Calculated properties

In experiments on MoSe2 (P63/mmc), the electron mass is 0.8 m_e (monolayer). When MoSe2 (P-6m2) (at 1 GPa) is calculated with DFT (LDA), the electron effective mass is 0.54 m_e.

We ran DFT-HSE06 on rhombohedral Zr2VAl3 (R-3m, #166) (opposite spins on successive (0001) layers) (remark: doubtful: it includes the strain energy of another functional's geometry) and found that its energy relative to the ferromagnetic start is -516.0 meV per V atom.

When BaBi2Sc2Se7 (R32) is calculated with DFT-HSE06, the calculated smallest direct gap is 2.942 eV.

We ran EAM (force field) on orthorhombic Mo2WPt6Cu3 (Cmmm, #65) (+2% biaxial (001) strain at constant perpendicular cell length) and found that its energy relative to the unstrained cell is 14.26 meV/atom and its mean in-plane stress, positive in tension is 7.456 GPa.

We ran SevenNet-l3i5 (machine-learned potential) on orthorhombic Hg5ZnSe5Te (Pmm2, #25) and found that its bulk modulus is 43 GPa.

When AgCu4NiBi2 (Pm) is calculated with DFT (LDA), the density of states within about 0.2 eV of the Fermi level is 0.394 states/eV per atom.

When CdO (Fm-3m) (+0.75% uniaxial strain along [001]) is calculated with DFT (LDA), the lowest optical phonon at the zone centre (negative if imaginary) is 246.1 cm⁻¹.

We ran DFT-HSE06 on tetragonal RuFe3Ga4 (P4/mmm, #123) (remark: doubtful: it relaxed to a cell whose proportions differ from the given one's by over 8%) and found that its formation energy is -0.13 eV/atom.

When NiCo6In (P4/mmm) (on the lattice of NiCo6Al) is calculated with DFT-r2SCAN, the magnetic moment is 1.37 μB/atom.

We ran PET-MAD-S 1.6 (machine-learned potential) on monoclinic Pb3GeSe4 (Pm, #6) (P1 ordering) (remark: doubtful: it includes the strain energy of another functional's geometry) and found that its formation energy is -0.38 eV/atom.

We ran OFR2 on SrMoO3 (Imma) (+2.25% shear strain between [100] and [001]) (remark: doubtful) and found that its density of states within about 0.2 eV of the Fermi level is 0.410 states/eV per atom.

When tetragonal Ru3RhNiAl5 (P4mm, #99) is calculated with DFT-PBEsol, the elastic constant C44 is 119.3 GPa, the Poisson's ratio (Hill average) is 0.272, the longitudinal speed of sound in a polycrystal is 6.782 km/s, the transverse speed of sound in a polycrystal is 3.795 km/s and the elastic Debye temperature is 536.2 K.

When orthorhombic VPd2Cu (Fmmm, #69) is calculated with DFT-PBEsol (remark: doubtful: it relaxed to a cell whose proportions differ from the given one's by over 8%), the volume is 13.4 Å³/atom.

When orthorhombic MgHg2Zn3Te6 (Pmm2, #25) (under an applied pressure of 1 GPa) is calculated with PBEsol+D3, the electron effective mass is 0.07 m_e.

We ran HSE12 on C16H4F6P2Se2 (P-1) (at 6 GPa) and found that its calculated band gap is 1.56 eV.

We ran PET-OMat-S (machine-learned potential) on tetragonal Ba4SbAsBr2 (I-4m2, #119) (using the Sr4SbAsBr2 cell parameters) and found that its bulk modulus is 43 GPa.

When orthorhombic Ta2RuCo3Ni2 (Cmmm, #65) is calculated with DFT-r2SCAN, the magnetic moment is 0.33 μB/atom.

When RbPrSe2 (R-3m) is calculated with DFT-r2SCAN (remark: doubtful), the density of states within about 0.2 eV of the Fermi level is 0.820 states/eV per atom.

We ran DFT-r2SCAN on rhombohedral Mn3Ru4Zn (R-3m, #166) (remark: doubtful) and found that its volume is 13.4 Å³/atom.

When tetragonal Ru4Pd5 (I4/mmm, #139) is calculated with DFT-r2SCAN, the volume is 14.3 Å³/atom.

We ran DFT-r2SCAN on corundum-type indium oxide (ε_[1-100] = -3%, uniaxial) and found that its energy relative to the unstrained cell is 7.489 meV/atom and its uniaxial stress, positive in tension is -6.028 GPa.

We ran DFT-r2SCAN on Be3Mg3SeTe5 (P3m1) and found that its volume is 26.8 Å³/atom.

We ran PBEsol+DMFT on cubic NiMgAs (F-43m, #216) and found that its largest lasting moment of a d shell in the paramagnet is 0.075 μB, its largest instantaneous moment of a d shell is 0.917 μB and its mass enhancement of the quasiparticles is 1.242.

We ran DFT-r2SCAN on Al3Te4 (C2/m) and found that its density is 5.263 g/cm³, its mean distance to the nearest neighbour is 2.783 Å, its lattice constant a is 14.70 Å, its lattice constant b is 4.008 Å, its lattice constant c is 6.989 Å and its β of the conventional cell is 115.0 °.

When tetragonal Ba2Li2STeF2 (P4mm, #99) is calculated with HSE06+BSE, the median energy of the optical transitions is 6.076 eV.

When orthorhombic ordered Ba0.5Sr0.5GaF5 (Imm2, #44) is calculated with DFT-r2SCAN (remark: doubtful), the lattice constant a is 4.980 Å, the lattice constant b is 14.98 Å and the mean distance to the nearest neighbour is 2.020 Å.

When CrV2MoN4 (P-3m1) (P-3m1 order with 9% unlike pairs) is calculated with AM05 (remark: doubtful: it includes the strain energy of another functional's geometry), the formation energy is -1.10 eV/atom.

We ran DFT-HSE06 on orthorhombic NpBi2 (Cmce, #64) and found that its density of states within about 0.4 eV of the Fermi level is 0.387 states/eV per atom, its spin polarisation near the Fermi level is 15.94 % and its largest spin moment on one atom is 3.813 μB.

When orthorhombic Hf6ZnAl5 (Cmmm, #65) is calculated with PET-OMat-S (machine-learned potential) (remark: without LO-TO splitting), the highest zone-center phonon is 300 cm-1.

When Ca2Zn4S5Te (P3) is calculated with evGW0@r²SCAN, the calculated band gap is 3.55 eV.

We ran DFT-r2SCAN on hexagonal silica (P6_222, #180) (ε_[0001] = -1.6%, uniaxial) (remark: doubtful) and found that its hole mass (harmonic mean over directions) is 2.404 m_e.

When orthorhombic scandium disilicide (Cmcm, #63) (strained +1.5% in shear between [010] and [100]) is calculated with DFT-HSE06, the calculated band gap is 0.00 eV.